Calculated properties

1. rhombohedral Al$_{2}$TeSe (space group R3m, no. 160), two-dimensional (2D) nanosheet, layer count 4: r2SCAN+rVV10 (remark: doubtful) conduction band minimum below the vacuum level 3.67 eV
2. BiSb$_{3}$Te$_{6}$, two-dimensional (2D) nanosheet: HSEsol conduction band minimum below the vacuum level 4.44 eV